one Sr atom on free-standing monolayer 1H-MoSe2 with one Se vacancy in the upper face, where it lands from above, in a periodic sheet of 80 atoms / r²SCAN+rVV10 / HOMO energy relative to the vacuum level on the atom's side -4.51 eV / bottom empty electronic level, measured from the vacuum level on the side where the atom sits -3.62 eV
luzonite-type Ga0.75Al0.25As, scandium at the gallium position (ScGa), an ordered alloy / HSE06 / only stable charge state 0.00 e
substitutional Cl on the O site in amorphous In-Ga-O (In:Ga = 2:1), mean over sites / r2SCAN (remark: a learned potential made the glass; not checked against measurements; a lower hop is often missed; one hop doesn't show how mobile it is) / minimum migration barrier for a single Cl hop in the +1 charge state 1.62 eV
initially clean amorphous HfO2 after adsorption of 7.5 HCl/nm², reaction HCl(g) → HCl(surface, split or whole), 1.20 nm² cell / r²SCAN+rVV10 (remark: not checked against measurements; a rebuilt layer, which a real surface needn't reach; one patch of a glass that a learned potential made) / mean energy change of the reaction on going from 5.0 nm⁻² to this coverage -0.78 eV
2 Ga_Mg + 2 Li_Mg in 16-formula-unit rock-salt MgO, lowest arrangement found, stress-free, space group P4/mmm / r²SCAN+rVV10 (remark: not checked against measurements) / effective CN of Li atoms 5.9 / largest Li displacement magnitude u_max from ideal positions 0.00 Å / average distance from Ga to its bonded neighbors 2.006 Å / minimum Ga bond distance d_min 1.979 Å / effective CN of Ga atoms 5.9 / largest Ga displacement magnitude u_max from ideal positions 0.00 Å
HfN (Fm-3m), interstitial Be / RPBE on r²SCAN geometries (remark: not checked against measurements; it pushes an atom of N off its site) / dissolution energy of Be, referenced to bulk Be 4.61 eV
SiGe (F-43m) with V on 1.56% of the Ge sites (3.7×10²⁰ cm⁻³), ordered alloy, periodic array of neutral dopants, at the undoped r2SCAN lattice, no spin-orbit coupling / r2SCAN (remark: not checked against measurements) / height of the valence-band maximum (VBM) above the Fermi energy 0.145 eV / Fermi level position below the conduction band minimum 0.981 eV
the reaction N(CH3)2* → CH3NCH2* + H* on Al/Ru-terminated RuAl(110) / rev-vdW-DF2 (remark: this method missed its lab check) / reaction barrier measured from the adsorbed reactant 0.27 eV